Simulation summary

| formula | space group | system | functional | theoretical band gap Eg [eV] |
|---|---|---|---|---|
| tetragonal Ga2Co5Mn | I4/mmm, tetragonal | - | r2SCAN | 0.00 |
| tetragonal GaAuS2 | P42/m, tetragonal | on the lattice of AuAlS2 | M05-2X | 6.56 |